Br₂IIn (space group No. 12)
functional: rVV10
CBM effective mass: 0.41 m_0